Hg$_{4}$Te$_{5}$Zn (space group I$\bar{4}$m2, No. 119), +0.75% biaxial strain in the (110) plane
functional: GGA-PBE
out-of-plane strain normal to (110): -0.990 %

NbRu$_{2}$Ta (space group P4mm, No. 99), +4.5% biaxial strain in the (110) plane
functional: r2SCAN meta-GGA
out-of-plane strain normal to (110): -5.126 %

BaSr2Nb3O9 (space group P4/mmm), +0.8% biaxial strain in the (110) plane
functional: r2SCAN meta-GGA
out-of-plane strain normal to (110): -0.672 %

BaPbTi2O6 (space group P4/mmm), +2% biaxial strain in the (110) plane
functional: GGA-PBE
out-of-plane strain normal to (110): -1.233 %

YBi2O4Cl (space group P4/mmm), +2.25% biaxial strain in the (110) plane
functional: GGA-PBEsol
out-of-plane strain normal to (110): -0.754 %

SrLaGaO4 (space group I4mm), -1.5% biaxial strain in the (110) plane
functional: GGA-PBEsol
out-of-plane strain normal to (110): 1.308 %

EuGe$_{2}$Pd$_{2}$ (space group P4/nmm, No. 129), -0.75% biaxial strain in the (110) plane
functional: GGA-PBE
out-of-plane strain normal to (110): 1.052 %

Mg$_{7}$V (space group I4/mmm, No. 139), -1.2% biaxial strain in the (110) plane
functional: GGA-PBE
out-of-plane strain normal to (110): 1.630 %

strontium titanium trioxide (SrTiO$_{3}$) (space group P4/mbm, No. 127), +0.8% biaxial strain in the (110) plane
functional: GGA-PBEsol
out-of-plane strain normal to (110): -0.462 %

Fe$_{3}$NV (space group P4/mmm, No. 123), -1% biaxial strain in the (110) plane
functional: GGA-PBEsol
remark: doubtful
out-of-plane strain normal to (110): 0.687 %

zirconium(IV) oxide (ZrO$_{2}$) (space group P4$_{2}$/nmc, No. 137), +2% biaxial strain in the (110) plane
functional: GGA-PBEsol
out-of-plane strain normal to (110): -0.842 %

N$_{2}$NbTi (space group P4/mmm, No. 123), +2.4% biaxial strain in the (110) plane
functional: r2SCAN meta-GGA
out-of-plane strain normal to (110): -0.883 %

GaIn$_{3}$Se$_{4}$ (space group I422, No. 97), -2.4% biaxial strain in the (110) plane
functional: GGA-PBEsol
out-of-plane strain normal to (110): 1.749 %

Al$_{6}$HgZn (space group P4/mmm, No. 123), -1.2% biaxial strain in the (110) plane
functional: r2SCAN meta-GGA
out-of-plane strain normal to (110): 0.895 %

dihafnium nitride (Hf$_{2}$N) (space group P4$_{2}$/mnm, No. 136), +2.4% biaxial strain in the (110) plane
functional: GGA-PBEsol
out-of-plane strain normal to (110): -1.334 %

ZrTiS4 (space group I-4m2), -1% biaxial strain in the (110) plane
functional: GGA-PBEsol
out-of-plane strain normal to (110): 0.797 %

O$_{6}$Pb$_{2}$SnTi (space group P4mm, No. 99), +3.6% biaxial strain in the (110) plane
functional: GGA-PBEsol
out-of-plane strain normal to (110): -2.386 %

AlCu (space group P4/mmm, No. 123), -2% biaxial strain in the (110) plane
functional: GGA-PBE
out-of-plane strain normal to (110): 1.097 %

Co$_{2}$Cu$_{3}$Ni$_{3}$ (space group P4mm, No. 99), +2% biaxial strain in the (110) plane
functional: GGA-PBEsol
out-of-plane strain normal to (110): -2.735 %

tetragonal perovskite lead(II) titanate, -3.6% biaxial strain in the (110) plane
functional: GGA-PBE
out-of-plane strain normal to (110): 1.729 %

rutile (titanium(IV) oxide), -3% biaxial strain in the (110) plane
functional: DFT-LDA
out-of-plane strain normal to (110): 1.139 %

KLi2BN2 (space group I4/mmm), +1% biaxial strain in the (110) plane
functional: DFT-LDA
out-of-plane strain normal to (110): -0.310 %

FeNiB2 (space group I-4m2), -3% biaxial strain in the (110) plane
functional: GGA-PBEsol
out-of-plane strain normal to (110): 2.423 %

Ba2ZrTiO6 (space group P4/mmm), +2% biaxial strain in the (110) plane
functional: r2SCAN meta-GGA
out-of-plane strain normal to (110): -1.151 %

L10 InMg, -1% biaxial strain in the (110) plane
functional: GGA-PBE
out-of-plane strain normal to (110): 0.877 %

tetragonal barium metatitanate (space group P4mm, No. 99), +1.2% biaxial strain in the (110) plane
functional: GGA-PBE
out-of-plane strain normal to (110): -0.565 %

AlN$_{2}$Sc (space group P4/mmm, No. 123), +2% biaxial strain in the (110) plane
functional: GGA-PBE
out-of-plane strain normal to (110): -1.237 %

Hf$_{2}$N$_{5}$NbZr$_{2}$ (space group I4/mmm, No. 139), -2% biaxial strain in the (110) plane
functional: GGA-PBE
out-of-plane strain normal to (110): 0.742 %

HfCoNiSi2 (space group I-4m2), +3.6% biaxial strain in the (110) plane
functional: GGA-PBEsol
out-of-plane strain normal to (110): -2.470 %

stannite-type copper zinc tin selenide, -0.8% biaxial strain in the (110) plane
functional: GGA-PBEsol
out-of-plane strain normal to (110): 0.734 %

AgCl$_{2}$Na (space group P4/mmm, No. 123), +1.6% biaxial strain in the (110) plane
functional: GGA-PBEsol
out-of-plane strain normal to (110): -1.249 %

lanthanum copper oxyselenide (LaCuOSe) (space group P4/nmm, No. 129), +1% biaxial strain in the (110) plane
functional: GGA-PBE
remark: doubtful
out-of-plane strain normal to (110): -0.753 %